Simulation summary

Formula	Space group	System	Theory	Remark	Result
CdCuW2O8	P2, No. 3	-	LDA	-	electronic DOS in a window of about ±0.4 eV centered on the Fermi energy 0.241 states/eV per atom; electron spin polarization in an energy window around E_F -62.92 %; highest spin magnetic moment among all atomic sites 0.597 μB
ScOs2	P63/mmc	+1% uniaxial strain along [1-100]	PBE	-	electronic DOS in a window of about ±0.4 eV centered on the Fermi energy 0.932 states/eV per atom
MoReS3Se	P3m1	+2.4% biaxial strain in the (0001) plane	PBE+D3(BJ)	doubtful	electronic DOS in a window of about ±0.4 eV centered on the Fermi energy 0.478 states/eV per atom; electron spin polarization in an energy window around E_F 15.51 %
V4SeTe7	P3m1, No. 156	on the lattice of Mo4SeTe7	optB88-vdW	-	electronic DOS in a window of about ±0.4 eV centered on the Fermi energy 0.513 states/eV per atom; electron spin polarization in an energy window around E_F -13.50 %; highest spin magnetic moment among all atomic sites 1.125 μB
HfTa5C6	P-3m1, No. 164	-	revPBE	-	electronic DOS in a window of about ±0.4 eV centered on the Fermi energy 0.294 states/eV per atom
Pb3Si3CGe5	P3m1, No. 156	-	LDA	-	electronic DOS in a window of about ±0.4 eV centered on the Fermi energy 0.177 states/eV per atom
CoNi3Si8	P4/mmm, No. 123	+3.38% shear strain between [110] and [001]	PBEsol	-	electronic DOS in a window of about ±0.4 eV centered on the Fermi energy 0.187 states/eV per atom; strain energy per atom 4.940 meV atom⁻¹; stress in shear 3.670 GPa
Ti7NiSi8	Pm	-1.2% biaxial strain in the (001) plane	LDA	-	electronic DOS in a window of about ±0.4 eV centered on the Fermi energy 0.568 states/eV per atom
VNbO4	Pmmm, No. 47	-	PBE	-	electronic DOS in a window of about ±0.4 eV centered on the Fermi energy 0.521 states/eV per atom; electron spin polarization in an energy window around E_F 68.54 %; highest spin magnetic moment among all atomic sites 1.565 μB
NbO2	Pbca, No. 61	+2% biaxial strain in the (001) plane, other dimensions held	PBE	-	electronic DOS in a window of about ±0.4 eV centered on the Fermi energy 0.607 states/eV per atom; strain energy per atom 14.21 meV atom⁻¹; mean in-plane stress (negative in compression) 10.09 GPa
Mo2Re2SSe7	P3m1, No. 156	at 6 GPa	LDA	-	electronic DOS in a window of about ±0.4 eV centered on the Fermi energy 0.525 states/eV per atom
In3N2P	P3m1	-	PBEsol	-	electronic DOS in a window of about ±0.4 eV centered on the Fermi energy 0.078 states/eV per atom
Cu4BiAs3S4	Pm, No. 6	+1.6% biaxial strain in the (001) plane	RPBE+D3	doubtful: the average over energy may be far from the value at the Fermi level itself, and can even change the other way	electronic DOS in a window of about ±0.4 eV centered on the Fermi energy 0.123 states/eV per atom
TiV3O8	Pmmm, No. 47	-	PBE	-	electronic DOS in a window of about ±0.4 eV centered on the Fermi energy 0.502 states/eV per atom; electron spin polarization in an energy window around E_F 89.96 %; highest spin magnetic moment among all atomic sites 0.863 μB; energy relative to the ordered Immm structure 2.305 meV atom⁻¹
Pb2CaTa3O9	P4/mmm	-	PBE	-	electronic DOS in a window of about ±0.4 eV centered on the Fermi energy 0.352 states/eV per atom
Hf3Zr3RuN7	I4mm, No. 107	-	PBE	-	electronic DOS in a window of about ±0.4 eV centered on the Fermi energy 0.357 states/eV per atom
TaWMo2Si8	I-4m2, No. 119	+1% biaxial strain in the (001) plane	PBE	doubtful: the average over energy may be far from the value at the Fermi level itself, and can even change the other way	electronic DOS in a window of about ±0.4 eV centered on the Fermi energy 0.248 states/eV per atom
RuCo	R-3m, No. 166	-	PBE	-	electronic DOS in a window of about ±0.4 eV centered on the Fermi energy 1.391 states/eV per atom; highest spin magnetic moment among all atomic sites 1.379 μB
GeSi6C6Sn	R3m, No. 160	+2% uniaxial strain along [11-20]	r2SCAN	-	electronic DOS in a window of about ±0.4 eV centered on the Fermi energy 0.107 states/eV per atom
W2MoReSe8	P3m1, No. 156	-2.25% biaxial strain in the (10-10) plane	LAK	-	electronic DOS in a window of about ±0.4 eV centered on the Fermi energy 0.135 states/eV per atom; electron spin polarization in an energy window around E_F 64.60 %; highest spin magnetic moment among all atomic sites 1.014 μB
Ti4Nb3Al9	P4/mmm, No. 123	-3% biaxial strain in the (001) plane	revTPSS	-	electronic DOS in a window of about ±0.4 eV centered on the Fermi energy 0.621 states/eV per atom; mean in-plane stress (negative in compression) -7.352 GPa
HfTaAlC	P-3m1, No. 164	P-3m1 order with 0% unlike pairs	PBEsol	-	electronic DOS in a window of about ±0.4 eV centered on the Fermi energy 0.316 states/eV per atom
MoTe2	P21/m	-2.4% biaxial strain in the (001) plane, other dimensions held	PBE+D3(BJ)	-	electronic DOS in a window of about ±0.4 eV centered on the Fermi energy 0.358 states/eV per atom; mean in-plane stress (negative in compression) -5.023 GPa
CoPt5GeSi5	Pm, No. 6	-	PBEsol	-	electronic DOS in a window of about ±0.4 eV centered on the Fermi energy 0.175 states/eV per atom